Computed values

At the PET-MAD-S 1.6 (machine-learned potential) level, the point defect Nb$_\text{Re}$ in cubic ReO$_{3}$ (1 in every 8 substituted) shows a substitutional energy of -3.13 eV.